DFT results

A sheet of SnPtS4 (+2% biaxial strain in its plane) was studied in rSCAN, where its computed smallest direct gap equals 1.914 eV.
Within PET-OMAD-S (machine-learned potential), cubic AgLi2Sn (space group Fm-3m) is found to have a formation energy of -0.32 eV/atom.
Within PBEsol, tetragonal ordered Hf0.75Zr0.25O2 (space group P-42m) (-1% uniaxial strain along [001]) is found to have a lattice constant a of 5.041 Å, a lattice constant c of 5.104 Å, a density of 9.661 g/cm³, a mean distance to the nearest neighbour of 2.053 Å, a shortest distance from Hf to its first shell of neighbours of 2.041 Å and a longest distance from Hf to its first shell of neighbours of 2.058 Å.
Within PBE, trigonal C3Ta2Ti (space group P-3m1) (-2.25% biaxial strain in the (11-20) plane) is found to have a computed band gap of 0.00 eV.